Calculated properties

Crystal; System; Method; Remark; Mean jump distance along the easiest infinite diffusion path [Å]
additional F atom in a-Ta75Si25; avg. across cells; r2SCAN on a learned potential's geometries; a learned potential made the glass; 1.4